Simulation summary

monoclinic ordered YAuSi0.25Ge0.75 [Cm, no. 8] (+1.2% (010) biaxial strain) was studied in hybrid DFT (HSE06), where its calculated bandgap equals 0.00 eV.
Within DFT (r2SCAN), trigonal HgCd2S2Te [P3m1, no. 156] is found to have a volume per atom of 28.7 Å³/atom.
monoclinic TaMo3Se6Te2 [Cm, no. 8] was studied in r²SCAN+D3(BJ), where its volume per atom equals 22.1 Å³/atom.
Within DFT-LDA, tetragonal Zr3Au2 [I4/mmm, no. 139] is found to have a density of states within about 0.2 eV of the Fermi energy of 1.027 states/eV per atom.
rhombohedral CSi5 [R32, no. 155] was studied in DFT (r2SCAN), where its θ_D from elastic constants equals 737.0 K.
Ga5NAs3P [R3m] was studied in PET-OMat-S (machine-learned potential), where its lowest q = 0 optical phonon frequency ν_opt (minus sign if imaginary) equals 44.50 cm-1.
Within GFN1-xTB (tight binding), cubic Cu7Cd [Fm-3m, no. 225] is found to have a volume per atom of 14.5 Å³/atom.
SrAl2O4 [Ama2] was studied in SCAN (remark: doubtful: it includes the strain energy of another functional's geometry), where its E_f equals -3.40 eV/atom. Experiment gives SrAl2O4 (P21) a formation enthalpy of -554.98 kcal/mol, or -3.438 eV/atom (298 K).
Within DFT-LDA, orthorhombic ordered Zr0.25Ti1.75N [Amm2, no. 38] is found to have a density of states within about 0.4 eV of the Fermi energy of 0.539 states/eV per atom.
Within DFT (PBEsol), HgInGa4Te8 [P-42m] is found to have a volume per atom of 31.4 Å³/atom.
Within N12-SX, monoclinic Na2YLaTe4 [P2/m, no. 10] is found to have a calculated minimum direct band gap of 1.888 eV and a directionally averaged hole effective mass (harmonic mean) of 0.381 m₀.
Within DFT-LDA, tetragonal Y4Rh3Pt [P4/mmm, no. 123] is found to have a density of states within about 0.2 eV of the Fermi energy of 0.505 states/eV per atom.